Compound  System  Functional  Remark  Result
Si3N4/Si(001) interface  interstitial H (charge +1; 4.2 Å into the amorphous Si3N4 from the interface; nearest its centre are H at 0.0 Å, N at 1.0 Å and N at 2.1 Å) in a stack  PBEsol on HSE06 geometries  atoms' shifts narrowly missed their lab check; one small model of the interface  N 1s ΔBE due to the defect (initial state, single atom, r = 1.0 Å from the defect centre) 0.21 eV; N 1s ΔBE due to the defect (initial state, single atom, r = 2.1 Å from the defect centre) 0.65 eV; defect-induced chemical shift of the silicon 2p binding energy (initial state, one atom, lower-valued of 2 environments at 2.4 Å from the defect centre) 0.22 eV; defect-induced Si 2p core-level binding energy shift (initial-state approximation, single atom at 2.4 Å from the defect centre, higher-valued of 2 groups there) 0.35 eV; N 1s ΔBE due to the defect (initial state, single atom, r = 2.5 Å from the defect centre) 0.43 eV; defect-induced initial-state Si 2p binding-energy shift for one atom 2.8 Å from the defect center (3rd highest value among 3 site types at that distance) 0.34 eV
(1-100) GaN capped with SiO2  N dangling bond (backed by three Ga) (charge 0; spin moment 1 μB; 1.0 Å into the GaN from the interface; nearest its centre are N at 0.0 Å, Ga at 1.9 Å and Ga at 1.9 Å) in a stack  PBEsol on HSE06 geometries  atoms' shifts narrowly missed their lab check; one small model of the interface  N 1s ΔBE due to the defect (initial state, single atom, r = 3.3 Å from the defect centre) -0.01 eV; Ga 2p ΔBE due to the defect (initial state, single atom, r = 3.4 Å from the defect centre) -0.03 eV; O 1s ΔBE due to the defect (initial state, single atom, r = 3.5 Å from the defect centre) -0.12 eV; defect-induced Ga 2p core-level binding energy shift (initial-state approximation, mean of 2 atoms at 3.5 Å from the defect centre) 0.01 eV
Si3N4 on polar Al0.25Ga0.75N surfaces  N dangling bond (backed by two Si) (charge -1; 3.5 Å into the amorphous Si3N4 from the interface at the N face (000-1) of Al0.25Ga0.75N; nearest its centre are N at 0.0 Å, Si at 1.6 Å and Si at 1.7 Å) in a stack  PBEsol on HSE06 geometries  atoms' shifts narrowly missed their lab check; one small model of the interface  N 1s ΔBE due to the defect (initial state, single atom, r = 0.0 Å from the defect centre) -2.00 eV; Si 2p ΔBE due to the defect (initial state, single atom, r = 1.6 Å from the defect centre) -1.17 eV; Si 2p ΔBE due to the defect (initial state, single atom, r = 1.7 Å from the defect centre) -0.96 eV; defect-induced N 1s core-level binding energy shift (initial-state approximation, mean of 2 atoms at 2.6 Å from the defect centre) -0.61 eV; N 1s ΔBE due to the defect (initial state, single atom, r = 2.7 Å from the defect centre) -0.73 eV; defect-induced N 1s BE shift without final-state effects (mean of 2 atoms 2.8 Å from the defect center, lower signed value of the 2 site types there) -0.72 eV